Calculated properties

When tetragonal ordered GaAs0.2Sb0.8 in I-4, tetragonal is calculated with MACE-MPA-0 (machine-learned potential), the stiffness matrix element C44 is 36.69 GPa. We ran PET-OMAD-S (machine-learned potential) on monoclinic Al4As2GaInP4 in C2, monoclinic and found that its E_form is -0.4 eV per atom. When beta-N4Sn3 in P63/m, hexagonal is calculated with r2SCAN meta-GGA, the density is 5.873 g/cm3, the mean NN distance is 2.031 Å, the length of lattice vector a is 8.848 Å, the lattice parameter c is 3.438 Å and the average distance d_avg from Sn to the 4 nearest atoms is 2.039 Å. Experimentally, N4Sn3 (γ, spinel, Fd-3m) has a density of 7.42 g/cm³. We ran r2SCAN meta-GGA on trigonal ordered Mg0.5Zn0.5Se in P3m1, trigonal and found that its atomic volume is 25 A^3/atom. When the (11-20) facet of rhombohedral KS2Y in R-3m, rhombohedral (4.1-Å-thick slab) is calculated with PET-OMat-S (machine-learned potential), the γ_surf is 0.5 J m-2. We ran MACE-MPA-0 (machine-learned potential) on the (11-20) facet of rhombohedral AlAsInSb in R3m, rhombohedral (7.9-Å-thick slab) and found that its γ_surf is 0.3 J m-2. When orthorhombic Si6Ta2V in C222, orthorhombic is calculated with DFT (PBEsol), the atomic volume is 14 A^3/atom. We ran DFT (PBE) on the (11-20) facet of trigonal CMoTi in P3m1, trigonal (4.5-Å-thick slab) and found that its γ_surf is 2.9 J m-2. When the (001) surface of HfTiO4 in P2/c (10.2 Å film) is calculated with r2SCAN meta-GGA, the EA is 3.7 eV. When the (10-10) facet of WZ AsGa (14.1-Å-thick slab) is calculated with HSE06@PBE, the EA is 4.0 eV. When AsGa (F-43m) is measured, the electron affinity is 4.07 eV (300 K). When triclinic NNbTa in P1, triclinic is calculated with SCAN, the density of electronic states g(E) within roughly 0.4 eV on either side of the Fermi level is 0.367 states/eV per atom. When the point defect Al_Cu in tetragonal Cr2CuSe4 in I41/amd, tetragonal (sublattice concentration 1/4) is calculated with DFT (PBEsol) (remark: doubtful: the average over energy may be far from the value at the Fermi level itself, and can even change the other way), the density of electronic states g(E) within roughly 0.4 eV on either side of the Fermi level is 0.254 states/eV per atom. When the point defect Ti_W in ε-CW2 (16.7% Ti substitution) is calculated with DFT (PBEsol), the density of electronic states g(E) within roughly 0.4 eV on either side of the Fermi level is 0.434 states/eV per atom. When a neutral N vacancy in TaRuN in P4/nmm (24-atom cell, from the pure elements) is calculated with DFT (PBE), the defect formation enthalpy ΔHf is 1.4 eV. We ran DFT-LDA on the (311) facet of antifluorite GeMg2 (17.3-Å-thick slab) and found that its calculated band gap is 0.0 eV. In experiments on bulk GeMg2 (cubic, Fm-3m), the band gap is 0.55 eV. We ran DFT (PBE) on the neutral point defect V_Ag in monoclinic AgCuNa2O4 in Pm, monoclinic (biaxially strained by +0.5% in the (100) plane (ordered-cell indices), supercell of 32 atoms, chemical potentials of the pure elements) and found that its defect formation enthalpy ΔHf is 3.5 eV. When a film, in (100) orientation, of ordered Zr0.5Ti0.5Si (~8 Å thick, indexed on the ordered crystal's axes, outermost Ti replaced by Ni) is calculated with DFT (PBE), the mean NN distance is 2.471 Å, the thickness between the outermost atoms is 5.774 Å and the distance from a substituent to the closest unsubstituted atom of the slab is 2.281 Å. When PtAu in P-6m2 is calculated with DFT (PBEsol), the atomic volume is 16 A^3/atom. We ran WC on LaPd2As2 in I4/mmm and found that its density of electronic states g(E) within roughly 0.2 eV on either side of the Fermi level is 0.333 states/eV per atom. We ran DFT (PBEsol) on a film, in (111) orientation, of In (around 9 Å in thickness) and found that its WF is 3.9 eV. We ran PET-MAD-S 1.6 (machine-learned potential) on monoclinic N6Ti5Zr in C2/m, monoclinic and found that its E_form is -2.0 eV per atom. We ran DFT (PBEsol) on the (100) facet of tetragonal CdLa2Rh2 in P4/mbm, tetragonal (3.8-Å-thick slab) and found that its density of electronic states g(E) within roughly 0.2 eV on either side of the Fermi level is 0.743 states/eV per atom. When the point defect Au_Li (site 1 of 2) in 9R Li in R-3m, rhombohedral (sublattice concentration 1/48) is calculated with DFT (PBEsol), the density of electronic states g(E) within roughly 0.4 eV on either side of the Fermi level is 0.461 states/eV per atom. When N substituting for O (next to 1 Cd and 3 Sn) in CdSn2O3 in C2/m (1 in 18) is calculated with PBEsol+D3(BJ), the M_tot per cell is 0.998 μB and the largest local magnetic moment (spin contribution) is 0.235 μB.